1. initially clean Al(110) after adsorption of 13.3 I atoms per nm², reaction 1/2 I2(g) → I(surface), surface unit cell of 0.90 nm²: RPBE//r2SCAN+rVV10 (remark: r2SCAN+rVV10 missed its lab check; a rebuilt layer, which a real surface needn't reach) mean reaction energy (from zero up to this coverage) -0.68 eV, mean reaction energy (from 8.9 per nm² up to this coverage) -0.01 eV